DFT results

| Compound | Method | Remark | Transition-state energy relative to the adsorbed reactant [eV] | Apparent activation barrier, referenced to the gas-phase reactant [eV] |
|---|---|---|---|---|
| dissociation of adsorbed CF4 into adsorbed CF3 and F on Ir(111) | optB88-vdW//rev-vdW-DF2 | the same calculation in rev-vdW-DF2 missed its lab check | 1.98 | 1.75 |